Computed values

At the r²SCAN level, Ti5CuSb3 (P6_3/mcm) shows a PDOS(E_F) of titanium 3d orbitals per eV per atom of Ti of 0.80, a PDOS(E_F) of copper 3d orbitals per eV per atom of Cu of 0.15, a PDOS(E_F) of antimony 5s orbitals per eV per atom of Sb of 0.005 and a PDOS(E_F) of antimony 5p orbitals per eV per atom of Sb of 0.057.
According to r2SCAN+rVV10, CaMg2SbAs (P3m1) has a G of 34.4 GPa, an E-modulus of 83.9 GPa, a lateral contraction ratio ν of 0.22, a density of 3.71 g/cm³, a bulk modulus B of 49.3 GPa and a universal anisotropy factor A_U of 0.06.
According to r2SCAN+rVV10, Rb3Sn4Br12 (Im-3) has an interband ε_2 at 3 eV of 4.8 and an interband ε_2 at 5 eV of 3.7.
At the r²SCAN level, Zr5VSb2 (I4/mcm) shows a mean net atomic charge of Zr from Bader analysis of 0.93 e, a mean net atomic charge of V from Bader analysis of -1.26 e and a mean net atomic charge of Sb from Bader analysis of -1.70 e.
At the r2SCAN+rVV10 level, PdTe2 (Pnma) shows a distance between the nearest palladium and tellurium atoms of 2.68 Å.
At the r²SCAN level, La3Au9In2 (Immm) shows a mean net atomic charge of La from Bader analysis of 1.71 e, a mean net atomic charge of Au from Bader analysis of -0.69 e and a mean net atomic charge of In from Bader analysis of 0.55 e.
According to r2SCAN+rVV10, TiH2Te2 (C2/m) has an interband ε_2 at 3 eV of 5.3 and an interband ε_2 at 5 eV of 3.7.
According to r²SCAN, Ca2Rh4ZnSn3 (P-4m2) has a CIELAB lightness L* of 81, an a* (CIELAB colour) of 0.00, a colour coordinate b* of 5 and a CIELAB chroma C* of 5.
According to r²SCAN, YMn6Ga2Sn4 (P6/mmm) has an absorption cross section per particle volume (C_abs/V) for a small sphere immersed in water, 400 to 700 nm of 18 μm²/μm³ and an absorption cross section per particle volume (C_abs/V) for a small sphere immersed in water, 700 to 1350 nm of 4.9 μm²/μm³.
At the r²SCAN level, Y3Cu4B4C3 (I4/mmm) shows a reflectance at 450 nm of 39 %, a reflectance at 550 nm of 42 %, a reflectance at 633 nm of 43 % and a reflectance at 650 nm of 45 %.
According to r²SCAN, EuRh2GeSi (I4mm) has a distance between the nearest rhodium and silicon atoms of 2.37 Å, a distance between the nearest rhodium and germanium atoms of 2.47 Å and a distance between the nearest europium and germanium atoms of 3.19 Å.
At the r²SCAN level, Y2Pd4AuGe3 (P-4m2) shows an average Bader volume of Y of 15.8 Å^3, an average Bader volume of Pd of 19.9 Å^3, an average Bader volume of Au of 21.9 Å^3 and an average Bader volume of Ge of 17.5 Å^3.